First-principles data

Q: What does r2SCAN+rVV10 give for non-crystalline hafnium aluminum titanium oxide (Hf$_{0.71}$Al$_{0.22}$Ti$_{0.07}$O$_{1.89}$) (remark: a learned potential made the glass; this method failed its lab check; its conductivities tend to be low)?
A: The AF thermal conductivity at 100 K is 0.391 W/(m K), the AF thermal conductivity at 150 K is 0.554 W/(m K), the AF thermal conductivity at 200 K is 0.683 W/(m K), the AF thermal conductivity at 250 K is 0.780 W/(m K), the AF thermal conductivity at 400 K is 0.943 W/(m K) and the AF thermal conductivity at 500 K is 0.996 W/(m K).